Calculated properties

| Formula | Symmetry | Case | Method | Remark | Result |
|---|---|---|---|---|---|
| Li2 Pb1 S1 Se2 | Cmc2_1 | - | PBEsol | - | enthalpy of formation -0.66 eV/atom |
| Ag1 Cd1 Ge1 Na1 O4 | I-4 | fixed NaAgCdPbO4 cell | SevenNet-l3i5 (machine-learned potential) | without LO-TO splitting | highest optical phonon frequency at Γ 606 cm-1 |